crystal, symmetry, case, theory, remark, result
LiPdIrF6, P-31c, -, DFT (r2SCAN), -, magnitude of the Ir quadrupole coupling constant 99.8 MHz; highest-frequency Ir NQR line 49.9 MHz
TaVRh2, P4/mmm, -, r2SCAN with spin–orbit coupling, -, local orbital moment on V for spin quantisation along the c axis 0.015 Bohr magnetons
β-AgVO3, Cm, "thulium at the silver position, Wyck. 2a, frac. coords. 0.3 0 0.91", r2SCAN with HSE06 band edges, further charges may be stable; 4f levels left out, Ec − ε(2+/1+) 0.79 eV; Ec − ε(1+/0) 0.64 eV
Li4Ba3Sn8, C2/m, conduction-band electrons, r2SCAN with spin–orbit coupling, "The undoped crystal's own electrons and holes change the coefficient by 10 μV/K or more up to 10²⁰ per cm³ at 300 K, up to 10²¹ at 600 K and up to 10²¹ at 900 K, and the second set's often at heavier doping and lower temperature too. Those values hang on the overlap, and on giving electrons and holes the same relaxation time. r2SCAN can close a real gap. HSE06 gives these bands no gap", maximum PF/τ at room temperature 6.4 ×10¹⁰ W/(m K² s)